Simulation summary

compound & system & functional & remark & segregation energy from the tenth atomic layer to the second atomic layer (negative if favourable) [eV] & segregation energy from the tenth atomic layer to the fourth atomic layer (negative if favourable) [eV] & segregation energy from the tenth atomic layer to the sixth atomic layer (negative if favourable) [eV] & segregation energy from the tenth atomic layer to the eighth atomic layer (negative if favourable) [eV] \\
\hline
H-terminated GaP(001)-(2×2) & neutral Si atom on Ga's site, one H per dimer, 1.18 nm² cell & rev-vdW-DF2//r2SCAN+rVV10 & r2SCAN+rVV10 missed its lab check & -0.35 & -0.36 & -0.07 & -0.08 \\
H-terminated InP(001)-(2×2) & neutral Al atom on In's site, one H per dimer, 1.39 nm² cell & r2SCAN+rVV10 & this method missed its lab check & 0.12 & -0.20 & 0.00 & -0.06 \\